DFT results

Q: What does rev-vdW-DF2 give for O adatom on Rh(111) at an hfac precoverage of 1.3×10¹⁴ cm⁻² (1.57 nm² cell, hfac: hexafluoroacetylacetonate)?
A: The d_min(O–Rh), adsorbate O to surface Rh is 1.99 Å.